Computed values

| compound | space group | functional | remark | Cl adsorption energy (RPBE) [eV] |
|---|---|---|---|---|
| Mg5Rh4Hg2(001) | I4/mmm | RPBE | relaxed again to a c axis 10% longer than its try's | -0.05 |